DFT results

| Crystal | Symmetry | Method | Calculated band gap Eg [eV] |
|---|---|---|---|
| Zn4S2SeTe | I-4 | rSCAN | 1.99 |
| LiRh2Ge | Immm | TM | 0.00 |